3C-SiC in F-43m, O on C's site; r2SCAN with HSE06 band edges (remark: a further charge may be stable); maximum stable charge state, q<sub>max</sub> 2 e; lower end of the stable charge-state range 0.00 e
Ni1 Si2 in #225, (110) surface plane; rev-vdW-DF2 (remark: not checked against measurements); work function Φ 4.81 eV; vs measured: Ni1 Si2 (Fm-3m): work function = 5.03 eV
SiCl<sub>3</sub>(ads) on the mixed Ni–Si termination of NiSi(010) (unit cell edges b < a < c); rev-vdW-DF2 (remark: this method missed its lab check); formation energy referenced to gas-phase HCl, SiH<sub>4</sub> and H<sub>2</sub> -3.47 eV
gas-phase dissociation MoO2Et⁺ → MoO2⁺ + C2H5; ωB97M-V//ωB97X-D3(BJ) (remark: not checked against measurements); dissociation energy at 0 K 3.46 eV